Computed values

Calculations on the reaction Ru(tmm)(CO)3 → C7H5O3Ru* + H* (by C-H scission; Ru(tmm)(CO)3 = tricarbonyl(trimethylenemethane)ruthenium) on clean (111) surface of copper (0.88 nm² cell) with RPBE//r2SCAN+rVV10 (remark: not checked against measurements) yield a ΔEr for forming the adsorbed products from the non-interacting reactants of 2.18 eV. With r2SCAN+rVV10, we obtain for the reaction O-H* + Ru(EtCp)2 → O-Ru(EtCp)* + EtCpH (Ru(EtCp)2 = bis(ethylcyclopentadienyl)ruthenium) at a full inhibitor layer of aniline (bound by aniline + OH* → C6H6N* + H2O; 2.7 per nm²), less one molecule per cell, on OH-terminated a-MoO3 (4.1 OH/nm²) as a model for molybdenum native oxide (1.46 nm² cell) (remark: not checked against measurements; one patch of a glass that a learned potential made) an overall reaction energy, separated reactants to separated products of 1.24 eV. With optB88-vdW//r2SCAN+rVV10, we obtain for the reaction MoCl5 → MoCl4* + Cl* at a full inhibitor layer of benzoic acid (bound by PhCOOH → C7H5O2* + ½ H2; 2.0 per nm²) on bare Mo(110) (1.54 nm² cell) (remark: not checked against measurements) a ΔEr for forming the adsorbed products from the non-interacting reactants of -1.66 eV. Calculations on the reaction Ru(cymene)(chd·H)* + H2 → RuH(cymene)(chd·H)* + H* (with that H on an atom that held the fragment) on amorphous HfO2 with 6.7 OH·nm⁻² following the surface reaction O-H* + Ru(cymene)(chd) → O-Ru(cymene)(chd·H)* (1.19 nm² cell) with HSE06-D3(BJ)//r2SCAN+rVV10 (remark: not checked against measurements; a product has no bond to the surface, and might desorb; one patch of a glass that a learned potential made; other bonds change too) yield a ΔEr for forming the adsorbed products from the non-interacting reactants of -0.74 eV. Calculations on the reaction Ru(tmm)(CO)3 → Ru(tmm)(CO)2* + CO* (Ru(tmm)(CO)3 = tricarbonyl(trimethylenemethane)ruthenium) at a full inhibitor layer of benzenethiol (bound by PhSH → C6H5S* + ½ H2; 1.9 per nm²) on clean (0001) surface of ruthenium (1.57 nm² cell) with r2SCAN+rVV10 (remark: not checked against measurements; the inhibitors move aside, over an unknown barrier) yield a ΔEr for forming the adsorbed products from the non-interacting reactants of -0.87 eV. With r2SCAN+rVV10, we obtain for the reaction HfCl4 → HfCl4 (which only trades Cl with the surface, and is left with no bond to it) on β-phase Si3N4 (0001) facet with areal densities [Cl] = 6.0 nm⁻² and [NH] = 6.0 nm⁻² (1.50 nm² cell) (remark: not checked against measurements; a product has no bond to the surface, and might desorb) a ΔEr for forming the adsorbed products from the non-interacting reactants of -0.32 eV. Calculations on the reaction MoCl5 → MoCl4* + Cl* at a full inhibitor layer of phenylphosphonic acid (bound by PhPO3H2 → PC6H6O3* + ½ H2; 4.5 per nm²) on bare TiN(100) surface (1.78 nm² cell) with optB88-vdW//r2SCAN+rVV10 (remark: not checked against measurements; a product has no bond to the surface, and might desorb) yield a ΔEr for forming the adsorbed products from the non-interacting reactants of -1.59 eV. With r2SCAN+rVV10, we obtain for the reaction Mo(CO)5* + H2 → Mo(CO)4(H2)* + CO on wurtzite CoO(0001) with 5.7 bridging OH per nm² (a model of cobalt's native oxide), carrying the product of Mo(CO)6 → Mo(CO)5* + CO (1.40 nm² cell) (remark: not checked against measurements) a ΔEr for forming the adsorbed products from the non-interacting reactants of 0.34 eV, an overall reaction energy, separated reactants to separated products of 1.13 eV and a desorption energy E_des of the gas-phase product of 0.79 eV. With ωB97M-V//r2SCAN+rVV10, we obtain for the reaction O-H* + Mn(iPr-amd)2 → O-Mn(iPr-amd)* + HiPr-amd (Mn(iPr-amd)2 = bis(N,N'-diisopropylacetamidinato)manganese) at a full inhibitor layer of (dimethylamino)trimethylsilane (bound by SiMe3(NMe2) + H* → SiC3H9* + C2H7N; 2.8 per nm²) on amorphous SiO2 with 4.1 OH/nm² (1.45 nm² cell) (remark: not checked against measurements; one patch of a glass that a learned potential made; the slab has a lower form) a ΔEr for forming the adsorbed products from the non-interacting reactants of 0.61 eV and an overall reaction energy, separated reactants to separated products of 0.20 eV. Calculations on the reaction aniline → C6H6N* + H* (by C-H scission, on the surface's metal atoms) on distorted bare cubic TaN(100) surface (1.54 nm² cell) with optB88-vdW//r2SCAN+rVV10 (remark: not checked against measurements; a structure isn't fully relaxed; its electronic state is in doubt; the ideal slab's distortion is peculiar to this cell) yield an annealed-surface reaction energy, separated reactants to adsorbed products of -2.31 eV. Calculations on the reaction WF6 → WF5* + F* at a full inhibitor layer of bis(dimethylamino)dimethylsilane (bound by SiMe2(NMe2)2 → SiC4H12N* + C2H6N*; 1.3 per nm²), less one molecule per cell, on clean (110) surface of tungsten (1.48 nm² cell) with rev-vdW-DF2//r2SCAN+rVV10 (remark: not checked against measurements; other bonds change too) yield a ΔEr for forming the adsorbed products from the non-interacting reactants of -3.90 eV. With HSE06-D3(BJ)//r2SCAN+rVV10, we obtain for the reaction C3H9OSi* + H* → C3H10OSi at a full inhibitor layer of (dimethylamino)trimethylsilane (bound by SiMe3(NMe2) + H* → SiC3H9* + C2H7N; 2.8 per nm²) on hydroxylated wurtzite ZnO(0001), with 5.6 bridging OH per nm² (1.44 nm² cell) (remark: r2SCAN+rVV10 missed its lab check on layers' densities and losses; the polar slab has an unscreened field) a reaction energy to the adsorbed products of 1.17 eV, an energy of reaction to the separated products of 2.84 eV and a desorption energy E_des of the gas-phase product of 1.67 eV. Calculations on the reaction Ru(tmm)(CO)3 → Ru(tmm)(CO)2* + CO (Ru(tmm)(CO)3 = tricarbonyl(trimethylenemethane)ruthenium) at a full inhibitor layer of butylphosphonic acid (bound by BuPO3H2 + OH* → PC4H10O3* + H2O; 4.7 per nm²), less one molecule per cell, on amorphous Ta2O5 with 4.7 OH/nm² (1.27 nm² cell) with rev-vdW-DF2//r2SCAN+rVV10 (remark: not checked against measurements; a surface atom is drawn up, over an unknown barrier; one patch of a glass that a learned potential made; the reference layer relaxed to a lower form; the slab has a lower form) yield an overall reaction energy, separated reactants to separated products of 2.53 eV. Calculations on the reaction WOCl4 → WOCl3* + Cl* at a full inhibitor layer of aniline (bound by aniline + OH* → C6H6N* + H2O; 4.5 per nm²), less one molecule per cell, on amorphous Al2O3 with 7.2 OH/nm² (1.11 nm² cell) with HSE06-D3(BJ)//r2SCAN+rVV10 (remark: not checked against measurements; one patch of a glass that a learned potential made; the slab has a lower form) yield a ΔEr for forming the adsorbed products from the non-interacting reactants of 1.13 eV. With ωB97M-V//r2SCAN+rVV10, we obtain for the reaction [C5H7O2]* + Zr(NMe2)4 → NMe2* + [C5H7O2]Zr(NMe2)3* (Zr(NMe2)4 = tetrakis(dimethylamido)zirconium) at a full inhibitor layer of acetylacetone (enol) (bound by Hacac + OH* → C5H7O2* + H2O; 3.0 per nm²) on m-ZrO2(-111) hydroxylated with 4.5 bridging OH nm⁻² (1.33 nm² cell) (remark: not checked against measurements; other bonds change too) a ΔEr for forming the adsorbed products from the non-interacting reactants of 1.55 eV. Calculations on the reaction O-H* + MoOCl4 → O-MoOCl3* + HCl on Si(100)-(2×1) surface with one OH and one H per dimer and all OH groups aligned on one side of the row (1.18 nm² cell) with optB88-vdW//r2SCAN+rVV10 (remark: not checked against measurements; other bonds change too) yield a ΔEr for forming the adsorbed products from the non-interacting reactants of -2.19 eV, an overall reaction energy, separated reactants to separated products of -1.86 eV and a desorption energy E_des of the gas-phase product of 0.33 eV.